We ran r2SCAN+SOC on Ru6Pt (R-3m) (remark: doubtful: it includes the strain energy of another functional's geometry) and found that its energy of formation is 0.09 eV/atom.

When L12 PdCu3 (Pm-3m) is calculated with DFT (r2SCAN), the energy of formation is -0.10 eV/atom.

When V3Al2C (P4132) is calculated with optB86b-vdW (remark: doubtful: it includes the strain energy of another functional's geometry), the energy of formation is -0.43 eV/atom.

We ran SCAN+rVV10 on cubic zirconium vanadate (Pa-3) (remark: doubtful: it includes the strain energy of another functional's geometry) and found that its energy of formation is -2.96 eV/atom.